AlMg₃Pt₂Y₃ [#189] / r2SCAN / abs. cross section per particle volume (small sphere in water, 400–700 nm): 21 μm²/μm³ / abs. cross section per particle volume (small sphere in water, 700–1350 nm): 5.2 μm²/μm³
IrLaMgSi₂ [#119] / r2SCAN / abs. cross section per particle volume (small sphere in water, 400–700 nm): 16 μm²/μm³ / abs. cross section per particle volume (small sphere in water, 700–1350 nm): 6.8 μm²/μm³